Computed values

compound  system  method  E_vac − E_VBM [eV]
Hf₄ZrSe₈Te₂  sheet  DFT (LDA)  5.33